{"formula": "triclinic YNaF4", "sg": "P1, no. 1", "xc": "r²SCAN", "density [g/cm³]": 4.33, "energy above competing phases [meV/atom]": -37, "cohesive energy [eV/atom]": 5.46, "experimental value": "YNaF4 (β, fluorite structure, Fm-3m): density = 3.87 g/cm³ (298 K)"}
{"formula": "rhombohedral Cd3Pt15Gd2", "sg": "R-3m, no. 166", "xc": "r²SCAN", "net magnetic moment [μB per atom]": 0.00}
{"formula": "monoclinic CaP4O11", "sg": "P21/c, no. 14", "xc": "r2SCAN+rVV10", "volume [Å³ per atom]": 14.8}
{"formula": "orthorhombic Mn2NiBaO6", "sg": "Cmcm, no. 63", "xc": "PBE", "formation energy [eV per atom]": -1.83}
{"formula": "orthorhombic CrFe2Br6", "sg": "Pnnm, no. 58", "xc": "r2SCAN+U+rVV10", "largest atomic moment [μB]": 3.63, "magnetisation [T]": 0.00, "lead of parallel spins over the best other order [meV per magnetic atom]": -13}
{"formula": "ThP2O7", "sg": "P21/m", "xc": "r2SCAN+rVV10", "volume [Å³ per atom]": 16.8}
{"formula": "monoclinic Tl3O3N", "sg": "Pm, no. 6", "xc": "r²SCAN", "density [g/cm³]": 7.31, "cohesive energy [eV/atom]": 3.30}
{"formula": "LuAgTe2", "sg": "R-3m", "xc": "r2SCAN+rVV10", "formation energy [eV per atom]": -0.94}
{"formula": "BaCaAu2Ge2", "sg": "P-3m1", "xc": "r²SCAN", "shear modulus [GPa]": 29, "Young's modulus [GPa]": 75}
{"formula": "orthorhombic Cu4Rb4Br8Cl3", "sg": "Cmmm, no. 65", "xc": "r2SCAN+rVV10", "largest atomic moment [μB]": 0.25, "magnetisation [T]": 0.01, "size of the spin polarisation at Fermi level [%]": 19, "lead of parallel spins over the best other order [meV per magnetic atom]": 6}
{"formula": "orthorhombic V2Bi3Na3O10", "sg": "Amm2, no. 38", "xc": "r2SCAN+U", "formation energy [eV per atom]": -1.85}
{"formula": "tetragonal Ga2Ru6Ca3Ge4", "sg": "I4/mmm, no. 139", "xc": "r²SCAN", "density [g/cm³]": 7.06, "cohesive energy [eV/atom]": 4.82, "states at Fermi level [per eV per atom]": 0.52}
{"formula": "LaAuAs2", "sg": "Amm2", "xc": "r²SCAN", "net magnetic moment [μB per atom]": 0.00}
{"formula": "TiMn2Au2", "sg": "I4/mmm", "case": "double counting: fixed, kelvin: 600", "xc": "PBEsol+DMFT at 600 K with a fixed double counting", "magnetic ions' share of the states at the poorer edge of the gap by DMFT, taken as 0 if there is no gap or a wide band sets it [%]": 0.0}
{"formula": "orthorhombic CoSeI", "sg": "Pmmn, no. 59", "xc": "r2SCAN+rVV10", "volume [Å³ per atom]": 23.9}
{"formula": "tetragonal Th2SrPN5", "sg": "I4/mcm, no. 140", "xc": "r²SCAN", "net magnetic moment [μB per atom]": 0.00}
{"formula": "anti-CdCl2-type Cs2O", "xc": "vdW-DF3-opt2", "net magnetic moment [μB per atom]": 0.00}
{"formula": "HfTiSe4", "sg": "P-3m1", "xc": "r2SCAN+rVV10", "volume [Å³ per atom]": 23.7}
{"formula": "orthorhombic ZrYNaS4", "sg": "Imma, no. 74", "xc": "r²SCAN", "net magnetic moment [μB per atom]": 0.00}
{"formula": "tetragonal BaC2", "sg": "P4/mmm, no. 123", "xc": "r²SCAN", "theoretical band gap [eV]": 1.95}
{"formula": "trigonal Pb2TeO6", "sg": "P312, no. 149", "xc": "r²SCAN", "net magnetic moment [μB per atom]": 0.00}
{"formula": "SnZr2C MAX phase", "xc": "r²SCAN", "net magnetic moment [μB per atom]": 0.00}
{"formula": "wurtzite InP", "sg": "P63mc, no. 186", "xc": "r²SCAN", "density [g/cm³]": 4.70, "energy above competing phases [meV/atom]": -277, "cohesive energy [eV/atom]": 3.27, "experimental value": "InP (F-43m): cohesive energy = 3.48 eV per atom; InP (sphalerite, F-43m): density = 4.83 g/cm³"}
{"formula": "tetragonal PtK2I4Cl2", "sg": "I4/mmm, no. 139", "xc": "r2SCAN+rVV10", "volume [Å³ per atom]": 33.6}
{"formula": "cubic NiSiSe", "sg": "P213, no. 198", "xc": "PBE", "bulk modulus [GPa]": 114}
{"formula": "triclinic Ni3Mg5Sb", "sg": "P1, no. 1", "xc": "r²SCAN", "width of the middle 80% of the filled Ni d states [eV]": 1.96}
{"formula": "orthorhombic AlLiO2", "sg": "Pna21, no. 33", "xc": "r²SCAN", "net magnetic moment [μB per atom]": 0.00}
{"formula": "hexagonal RuSc8", "sg": "P-62m, no. 189", "xc": "PBEsol", "volume [Å³ per atom]": 21.8}
{"formula": "trigonal SnBa2Cl6", "sg": "P31m, no. 157", "xc": "PET-MAD, harmonic (on a structure that the potential relaxed and DFT didn't)", "lowest optical phonon at Γ (negative if imaginary) by a learned potential [cm⁻¹]": 53, "highest phonon at Γ without the LO shift by a learned potential [cm⁻¹]": 244, "lowest phonon among the waves that double the cell (negative if imaginary) by a learned potential [cm⁻¹]": 19, "most imaginary phonon (negative, or 0 if there is none) by a learned potential [cm⁻¹]": 0, "top of the phonon spectrum by a learned potential [cm⁻¹]": 257, "mean phonon frequency by a learned potential [cm⁻¹]": 120}
{"formula": "tetragonal NiMn2Ca2Si3", "sg": "P4/nmm, no. 129", "xc": "r²SCAN", "formation energy [eV per atom]": -0.54}
{"formula": "orthorhombic CsPO3", "sg": "Pnma, no. 62", "xc": "HSE06", "theoretical least direct gap [eV]": 6.89}
{"formula": "MgSnSe3", "sg": "P42/mnm", "xc": "r2SCAN+rVV10", "volume [Å³ per atom]": 29.7}